DFT results

SiO2(101) (α-cristobalite, 4.9 single silanols/nm²), band of the O-H stretch of OH bonded to Si (one mode per cell) at the reacting site after the step Mg-O-H* + HfCl4 → Mg-O-HfCl3* + HCl (earlier: MgCp2 binds at O-H and loses Cp as CpH, then H2O replaces the grafted group's Cp with OH, releasing CpH), A_cell = 1.6 nm²; DFT (PBEsol) (remark: not checked against measurements; the product may have lower forms); infrared intensity (per cell, field normal to the surface) 44 km/mol
Si(001)-(2×1) slab with the remaining surface sites passivated by hydrogen, band of the Ge-H stretch of GeH bonded to Ge and Si (one mode per cell) at the reacting site after the step GeH3* → GeH* + H2(g) (at the two atoms of one dimer (Ge-GeH3 and Ge-H)), A_cell = 2.4 nm²; r²SCAN+rVV10 (remark: not checked against measurements; the product may have lower forms); infrared intensity (per cell, field normal to the surface) 14 km/mol
amorphous InGaZnO4 with 6.9 OH per nm², band of the O-H stretch of hydrogen-bonded OH bonded to two Zn (one mode per cell) at the reacting site before the step O-H* + O-SiH2(NHtBu)* → (O)2SiH2* + tBuNH2 (earlier: SiH2(NHtBu)2 binds at O-H and loses NHtBu as tBuNH2), 1.2 nm² cell; rev-vdW-DF2 (remark: not checked against measurements; one small patch, and a learned potential made the glass); infrared intensity (per cell, field normal to the surface) 19 km/mol
β-Si3N4(0001) with 6.0 NH2/nm² and 6.0 NH/nm², band of the bend of NH bonded to two Si (one mode per cell) at the reacting site after the step N-MoF5* + N2H4 → N-MoF4(NHNH2)* + HF (earlier: MoF6 binds at N-H and loses F as HF; one surface proton had also moved), A_cell = 1.5 nm²; DFT (PBEsol) (remark: not checked against measurements; the product may have lower forms); infrared intensity (per cell, field normal to the surface) 1.5 km/mol
Ge(111):H with one H on every atop site, band of the symmetric Hf-N stretch of N bonded to two C and Hf (mixed with the rock of CH3 bonded to N; symmetric N-C stretch of CH3 bonded to N; one mode per cell) at the reacting site after the step Ge-H* + Hf(NMe2)4 → Ge-Hf(NMe2)3* + HNMe2, A_cell = 1.2 nm²; rev-vdW-DF2 (remark: not checked against measurements; the product may have lower forms); infrared intensity (per cell, field normal to the surface) 1.3 km/mol
adsorbate-free Mo(110), band of the symmetric Mo-C stretch of CH bonded to two C and Mo (one mode per cell) at the reacting site after the step aniline → NHPh* + H* (aniline dissociates at a bond to H), A_cell = 1.1 nm²; r²SCAN+rVV10 (remark: not checked against measurements; the product may have lower forms); infrared intensity (per cell, field normal to the surface) 0.6 km/mol
OH-terminated α-Al2O3(0001) with 15.3 bridging OH nm⁻², band of the O-H stretch of weakly hydrogen-bonded OH bonded to two Al (the lower in wavenumber of 2 such; one mode per cell) at the reacting site before the step O-SiMe3* + Al2Me6 → O-Al2Me5* + SiMe4 (earlier: SiMe3(NMe2) binds at O-H and loses NMe2 as HNMe2), A_cell = 1.4 nm²; DFT (PBEsol) (remark: not checked against measurements; rough, from few k-points); infrared intensity (per cell, summed over both in-plane directions) 47 km/mol
adsorbate-free Ru(0001), band of the symmetric Ru-N stretch of NH bonded to N and two Ru (mixed with the skeletal bend at NH bonded to N and two Ru; skeletal bend at Ru bonded to N and 9 Ru; one mode per cell) at the reacting site after the step N2H4 → NHNH2* + H* (N2H4 dissociates at a bond to H), A_cell = 1.0 nm²; r²SCAN+rVV10 (remark: not checked against measurements; the product may have lower forms); infrared intensity (per cell, field normal to the surface) 0.5 km/mol